- CuMoO4 [C2/c]: HSE06 (remark: doubtful) computed band gap 2.53 eV
- Sn2InNi2 [P3m1]: OFR2 density of states within about 0.2 eV of the Fermi level 0.493 states/eV per atom
- CuHfSi [P63/mmc]: r²SCAN+rVV10 volume 15.1 Å³ per atom
- InTlF6 [R-3]: RPA@r²SCAN energy of formation -2.25 eV per atom
- tetragonal silver indium sulfide, (001) in-plane biaxial strain of +0.75%: HSE06 computed smallest direct gap 1.545 eV [experiment: unstrained AgInS2 (chalcopyrite, I-42d): band gap = 1.87 eV (300 K)]
- Zn2Pb3S2Te3 [Imm2]: r2SCAN hole mass (harmonic mean over directions) 0.496 m_e
- Ta2MoPd9 [P4/mmm], +1.2% biaxial strain in the (001) plane: MVS net moment 0.35 μB per atom
- Bi2Ca2KCs [P4mm]: HSE06 computed band gap 1.41 eV
- AlIn2B2N5 [Cm]: r2SCAN volume 10.0 Å³ per atom
- HfNbN [P4/nmm]: LDA density of states within about 0.2 eV of the Fermi level 0.497 states/eV per atom
- Mn2Ge [P63/mmc], uniaxially strained by -1% along [0001]: mBEEF (remark: doubtful) energy relative to the unstrained cell 1.881 meV/atom, uniaxial stress, positive in tension -3.120 GPa
- Ge3Se2Te [P2/m]: BEEF-vdW (remark: doubtful: it includes the strain energy of another functional's geometry) energy of formation -0.12 eV per atom
- Pd5FeSb [P4/mmm]: AM05 density of states within about 0.4 eV of the Fermi level 0.554 states/eV per atom, largest spin moment on one atom 3.327 μB
- Nb4ZnC2As [P-6m2]: MACE-MPA-0 (machine-learned potential) (remark: without LO-TO splitting) top optical phonon 493 cm⁻¹
- Ga4In3P6As [Cm], (100) in-plane biaxial strain of -2.25%: PBEsol volume 22.0 Å³ per atom
- tetragonal scheelite lutetium niobate, (001) in-plane biaxial strain of +0.8%: HSE06 (remark: doubtful) hole mass (harmonic mean over directions) 2.066 m_e
- Bi6S4Se2Te3 [Cm]: r²SCAN+D3(BJ) mean electron mass 0.16 electron masses
- CoTi2Si2 [P4/mbm]: LDA computed band gap 0.00 eV
- CoIr2W [I4/mmm], UUDD spin arrangement: PBEsol net moment 0.00 μB per atom
- ZrHfSi2C4 [P3m1], (0001) in-plane biaxial strain of +1.5%: ωB97X computed smallest direct gap 6.098 eV, median energy of the optical transitions 10.33 eV
- mercury selenide [I4/mmm]: PBEsol energy of formation -0.04 eV per atom [experiment: HgSe (cubic, F-43m): formation enthalpy = -59 kJ/mol]
- Rb2CuCl3 [I4/mmm]: r2SCAN hole mass (harmonic mean over directions) 2.633 m_e
- Sn3Ge7Si2 [Cm]: GFN1-xTB (tight binding) (remark: without LO-TO splitting) top optical phonon 329 cm⁻¹
- Sn2ZnTi5 [I4/mmm], keeping the Ti5ZnGa2 lattice: LDA computed band gap 0.00 eV